Simulation summary

Task: estimate the r²SCAN result for Ga2TaTi3C2 (P3m1) (remark: metallic, and in good metals electrons carry most of the heat).
Answer: carrier thermal conductivity at 300 K according to the Wiedemann–Franz law 24 W/(m K), B/G ratio 1.36, longitudinal sound velocity 6.67 km/s, transverse sound velocity 4.07 km/s, average elastic wave velocity v_m 4.49 km/s, Debye temp. 559 K and minimum lattice thermal conductivity 1.4 W/(m K)

Q: What does r²SCAN give for NbTaSi2P2 (P4mm) (remark: metallic, and in good metals electrons carry most of the heat)?
A: The carrier thermal conductivity at 300 K according to the Wiedemann–Franz law is 15 W/(m K), the B/G ratio is 1.71, the longitudinal sound velocity is 6.68 km/s, the transverse sound velocity is 3.83 km/s, the average elastic wave velocity v_m is 4.25 km/s, the Debye temp. is 512 K and the minimum lattice thermal conductivity is 1.3 W/(m K).

Task: estimate the r²SCAN result for Be13Er (Fm-3c) (remark: metallic, and in good metals electrons carry most of the heat).
Answer: carrier thermal conductivity at 300 K according to the Wiedemann–Franz law 53 W/(m K), B/G ratio 0.87, longitudinal sound velocity 8.99 km/s, transverse sound velocity 6.07 km/s, average elastic wave velocity v_m 6.62 km/s, Debye temp. 936 K and minimum lattice thermal conductivity 2.7 W/(m K)

Q: What does r²SCAN give for Al7AgCa2 (P4mm) (remark: metallic, and in good metals electrons carry most of the heat)?
A: The carrier thermal conductivity at 300 K according to the Wiedemann–Franz law is 51 W/(m K), the B/G ratio is 1.53, the longitudinal sound velocity is 6.40 km/s, the transverse sound velocity is 3.79 km/s, the average elastic wave velocity v_m is 4.20 km/s, the Debye temp. is 456 K and the minimum lattice thermal conductivity is 1.0 W/(m K).